DFT results

r2SCAN+rVV10 run on C4H10Cl4O2W (Cc) finished: magnitude of the W spin magnetic moment with spin-orbit coupling = 0.98 μB, net spin moment with SOC = 1.96 μB per formula unit
r²SCAN run on Fe2PtCu (I4/mmm) finished: worst-axis ρ0λ = 8.97 ×10⁻¹⁶ Ω m², transport spin polarization Pt = 47 %
r2SCAN shifted to the HSE06 gap run on Li6BiSb (R-3m) finished: RI (long-wavelength limit) = 3.12, electronic contribution to the dielectric constant = 9.72, refractive index n (λ = 589 nm) = 3.74, long-wavelength birefringence = 0.002, optical birefringence at 589 nm = 0.028, E_onset (direct absorption, α = 1/μm) = 2.21 eV
r2SCAN+rVV10 run on C6H8GdNO9S (P-1) finished: electron effective mass in a direction tilted 2 degrees from the a axis = 11 mₑ
r2SCAN shifted to the HSE06 gap run on beta-Zr2O(PO4)2 finished: E_onset (direct absorption, α = 1/μm) = 6.16 eV, calculated onset energy in excess of the band gap Eg = 0.14 eV, E_onset (direct absorption, α = 10/μm) = 6.47 eV, α_direct at λ = 589 nm = 0.00 per μm, theoretical maximum power conversion efficiency of a 0.5 μm thick solar cell from direct absorption = 0.0 %
r²SCAN run on TaMn2Ni9 (P4/mmm) finished: imaginary dielectric function ε2 (interband only) at 3 eV = 21, imaginary dielectric function ε2 (interband only) at 5 eV = 7.3
r²SCAN run on Ce3Pb2Sn5 (Cmmm) finished: calculated bandgap energy = 0.00 eV
HSE06 run on Ag2AlBSe4 (I-4) finished: calculated bandgap energy = 2.37 eV
r²SCAN run on FrLa(SeO4)2 (P-3) finished: average partial charge on francium by Bader partitioning = 0.94 e, average partial charge on lanthanum by Bader partitioning = 2.34 e, average partial charge on selenium by Bader partitioning = 3.00 e, average partial charge on oxygen by Bader partitioning = -1.16 e
r²SCAN run on Ti3PdPtIn3 (P-6) finished: worst-axis ρ0λ = 50.8 ×10⁻¹⁶ Ω m², transport spin polarization Pt = -4 %
r2SCAN+U run on Mn2O3 (R-3) finished: VB1–VB2 splitting in the spin channel of the VBM = 0.04 eV
r2SCAN+rVV10 shifted to the HSE06 gap run on C18H42O2OsP2 (P-1) finished: refractive index at 589 nm for light polarized at 24° to a = 1.69, refractive index at 589 nm at 47° to the c axis = 1.74, refractive index at 589 nm for light polarized at 36° to b = 1.82
r²SCAN run on Ni4GeP (Pnma) finished: worst-axis ρ0λ = 24.1 ×10⁻¹⁶ Ω m²
r2SCAN+U run on K2CuCoCl6 (P-1) finished: ΔE_hull = 23 meV per atom, density ρ = 2.94 g cm⁻³
r2SCAN+rVV10 run on Li3YI6 (C2) finished: G-modulus = 10.4 GPa, Young's modulus = 25.8 GPa, Poisson coefficient = 0.24, density ρ = 4.40 g cm⁻³, modulus of hydrostatic compression = 16.4 GPa, universal anisotropy = 0.26
r²SCAN run on Sr2Pt4AuGe3 (P-4m2) finished: average QTAIM atomic volume of Sr = 17.7 Å3, average QTAIM atomic volume of Pt = 24.0 Å3, average QTAIM atomic volume of Au = 21.4 Å3, average QTAIM atomic volume of Ge = 16.4 Å3